Calculated properties

Q: What does MS0 give for a neutral S vacancy (site 4 of 5) in a sheet of Mo3S5Te (27-atom cell) (remark: doubtful)?
A: The electron affinity is 4.18 eV.

Q: What does r2SCAN-L give for the BaAg2SiS2Te2 (100) surface [C2] (17.8 Å thin film) (remark: doubtful: the cells may differ in a second way, such as a distortion that only some of them made, so their differences needn't come from the stated change)?
A: The electron affinity is 3.86 eV.

Q: What does LDA give for the (100) surface of CsAlSe2 [C2/c] (10.6 Å film)?
A: The electron affinity is 2.79 eV.

Task: estimate the mTASK result for the BaHfWN4 (100) surface [P21/m] (10.8 Å thin film).
Answer: electron affinity 1.46 eV

Task: estimate the LDA result for the (11-20) surface of K6O2Se [P-31m] (10.3 Å film).
Answer: electron affinity 0.91 eV

Task: estimate the r²SCAN result for the Cs2NaTiF6 (110) surface [Fm-3m] (6.2 Å thin film).
Answer: electron affinity 1.54 eV

Task: estimate the PBEsol result for the BaSrSeTe (11-20) surface [R3m] (9.3 Å thin film).
Answer: electron affinity 2.43 eV

Q: What does PBEsol give for the CuV2O6 (110) surface [P-1] (9.6 Å thin film)?
A: The electron affinity is 7.44 eV.

Q: What does HSE06 give for the CaPuO4 (11-20) surface [R-3m] (7.7 Å thin film) (remark: doubtful)?
A: The electron affinity is 4.21 eV.

Task: estimate the LDA result for a freestanding sheet of HgBr2 [P-3m1] (1L).
Answer: electron affinity 5.09 eV

Task: estimate the vdW-DF3-opt2 result for the (100) surface of Mg3ZnO4 [P4/nmm] (4.5 Å film).
Answer: electron affinity 4.03 eV

Q: What does LDA give for a freestanding sheet of CdI2 [R-3m] (3 layers thick)?
A: The electron affinity is 4.03 eV.

Q: What does r²SCAN give for the MgBeSe2 (010) surface [Cm] (9.6 Å thin film)?
A: The electron affinity is 2.99 eV.

Q: What does HSE06 give for the BaAgBiTe3 (010) surface [P21/m] (6.8 Å thin film)?
A: The electron affinity is 3.45 eV.

Q: What does mBEEF give for the (11-20) surface of LiBaBi [P63/mmc] (5.0 Å film)?
A: The electron affinity is 2.22 eV.

Task: estimate the HSE06 result for the zinc-blende BP (110) surface (19.2 Å thin film) (remark: doubtful: the result may have an error that comes from the set-up or the analysis).
Answer: electron affinity 4.77 eV

Task: estimate the rVV10 result for a sheet of Te2Se [P63mc] (1 layer) (remark: doubtful).
Answer: electron affinity 5.18 eV

Task: estimate the rVV10 result for a freestanding sheet of Mo2STe3 [C2/m] (1L) (remark: doubtful).
Answer: electron affinity 4.32 eV

Q: What does PBEsol give for the Cu2O (110) surface [Cmcm] (13.1 Å thin film)?
A: The electron affinity is 5.04 eV.
When Cu2O (cuprite, Pn-3m) is measured, the electron affinity is 3.1 eV (300 K, approximate value).

Task: estimate the PBEsol result for the Ca4BiTe2Br (100) surface [I4/mmm] (15.7 Å thin film).
Answer: electron affinity 2.96 eV

Q: What does LDA give for the Al2Ge2O7 (001) surface [C2/c] (4.6 Å thin film)?
A: The electron affinity is 3.54 eV.

Q: What does PBEsol give for the RbMgAgTe2 (100) surface [I-4m2] (11.2 Å thin film)?
A: The electron affinity is 3.02 eV.

Q: What does HISS give for the (11-20) surface of Pb2CdSnTe4 [R3m] (11.2 Å film)?
A: The electron affinity is 4.01 eV.

Task: estimate the PBEsol result for a neutral Hf-on-Zr antisite defect (Hf_Zr) in a sheet of Hf3Zr2Se10 (30 atoms per supercell).
Answer: electron affinity 5.11 eV

Task: estimate the PBEsol result for the Be2HgZnTe4 (11-20) surface [P3m1] (6.3 Å thin film).
Answer: electron affinity 3.84 eV

Task: estimate the HISS result for the CsIF (101) surface [I4/mmm] (8.5 Å thin film).
Answer: electron affinity 2.09 eV

Q: What does HSEsol give for a sheet of Bi2O2BrI [P4mm] (2 layers) (remark: doubtful)?
A: The electron affinity is 4.98 eV.

Task: estimate the r2SCAN+D3(BJ) result for the LaCuO3 (110) surface [Pbcm] (7.6 Å thin film).
Answer: electron affinity 3.59 eV

Q: What does rev-vdW-DF2 give for a freestanding sheet of TaWReS6?
A: The electron affinity is 4.68 eV.

Task: estimate the r²SCAN result for the (100) surface of MgZn2SSe2 [Imm2] (9.9 Å film).
Answer: electron affinity 3.36 eV

Q: What does HSE06 give for the (010) surface of Cs2Zn2STe2 [C2/m] (11.0 Å film)?
A: The electron affinity is 2.12 eV.

Q: What does rVV10 give for a sheet of LuScS2Br2 [Pmm2] (1 layer) (remark: doubtful)?
A: The electron affinity is 4.63 eV.